Calculated properties

NbPd5Zn (P4/mmm) by HSE06 hybrid DFT (remark: without LO-TO splitting) → maximum zone-center phonon frequency (no LO-TO splitting) 246 cm⁻¹
MgCd2F6 (P-31m) by GGA-PBEsol (remark: without LO-TO splitting) → maximum zone-center phonon frequency (no LO-TO splitting) 446 cm⁻¹
Ga3SnCN3 (Pm) by GGA-PBEsol (remark: without LO-TO splitting) → maximum zone-center phonon frequency (no LO-TO splitting) 729 cm⁻¹
Sr2Au2CoO2S2 (I4/mmm) by MACE-MPA-0 (machine-learned potential) (remark: without LO-TO splitting) → maximum zone-center phonon frequency (no LO-TO splitting) 368 cm⁻¹
Zr2PdSi2 (Immm) by GGA-PBEsol (remark: without LO-TO splitting) → maximum zone-center phonon frequency (no LO-TO splitting) 443 cm⁻¹
Ba2PtAu (Amm2) by HSE06 hybrid DFT (remark: without LO-TO splitting) → maximum zone-center phonon frequency (no LO-TO splitting) 104 cm⁻¹
In3AlP2As2 (Amm2), uniaxial [001] strain of +1.5%, laterally clamped by r2SCAN meta-GGA (remark: without LO-TO splitting) → maximum zone-center phonon frequency (no LO-TO splitting) 355 cm⁻¹
spinel CdIn2O4 (Fd-3m), +1.2% biaxial strain in the (111) plane by MACE-MPA-0 (machine-learned potential) (remark: without LO-TO splitting) → maximum zone-center phonon frequency (no LO-TO splitting) 559 cm⁻¹
Sn2SSe3 (P-3m1), on the lattice of Pt2SSe3 by r²SCAN+rVV10 (remark: without LO-TO splitting) → maximum zone-center phonon frequency (no LO-TO splitting) 322 cm⁻¹
Zr5Hg (P4/mmm) by HSE06 hybrid DFT (remark: without LO-TO splitting) → maximum zone-center phonon frequency (no LO-TO splitting) 190 cm⁻¹
HfFeIrIn (F-43m), -2.4% equibiaxial strain in (110) by PET-MAD-S 1.6 (machine-learned potential) (remark: without LO-TO splitting) → maximum zone-center phonon frequency (no LO-TO splitting) 241 cm⁻¹
PbRuTeO6 (P312), at 2.5 GPa by vdW-DF2 (remark: without LO-TO splitting) → maximum zone-center phonon frequency (no LO-TO splitting) 600 cm⁻¹
CdLaYAl (F-43m) by HSE06 hybrid DFT (remark: without LO-TO splitting) → maximum zone-center phonon frequency (no LO-TO splitting) 201 cm⁻¹
GaAl4P2As3 (I-4m2), +0.75% uniaxial strain parallel to [110] by r2SCAN meta-GGA (remark: without LO-TO splitting) → maximum zone-center phonon frequency (no LO-TO splitting) 438 cm⁻¹
RePt8 (I4/mmm) by HSE06 hybrid DFT (remark: without LO-TO splitting) → maximum zone-center phonon frequency (no LO-TO splitting) 182 cm⁻¹
Ba2Ga2TaNbO10 (P-1), -1.2% equibiaxial strain in (001) by r2SCAN meta-GGA (remark: without LO-TO splitting) → maximum zone-center phonon frequency (no LO-TO splitting) 878 cm⁻¹
Tl2HfCl2Br4 (C2/m) by PET-OMAD-S (machine-learned potential) (remark: without LO-TO splitting) → maximum zone-center phonon frequency (no LO-TO splitting) 294 cm⁻¹
MgAgCu2 (I4/mmm) by GGA-PBEsol (remark: without LO-TO splitting) → maximum zone-center phonon frequency (no LO-TO splitting) 285 cm⁻¹
TaNb5C3 (R3) by PET-MAD-S 1.6 (machine-learned potential) (remark: without LO-TO splitting) → maximum zone-center phonon frequency (no LO-TO splitting) 627 cm⁻¹
YbMn2Sb2 (P-3m1) by MACE-MPA-0 (machine-learned potential) (remark: without LO-TO splitting) → maximum zone-center phonon frequency (no LO-TO splitting) 153 cm⁻¹
TaCu2Al (Fm-3m) by r2SCAN meta-GGA (remark: without LO-TO splitting) → maximum zone-center phonon frequency (no LO-TO splitting) 275 cm⁻¹
Ta3NbRe2 (P4/mmm) by r2SCAN meta-GGA (remark: without LO-TO splitting) → maximum zone-center phonon frequency (no LO-TO splitting) 239 cm⁻¹
Ti3Si (Pm-3n), on the lattice of V3Si by GGA-PBEsol (remark: without LO-TO splitting) → maximum zone-center phonon frequency (no LO-TO splitting) 406 cm⁻¹
BaPdLiGa (R3m) by r2SCAN meta-GGA (remark: without LO-TO splitting) → maximum zone-center phonon frequency (no LO-TO splitting) 370 cm⁻¹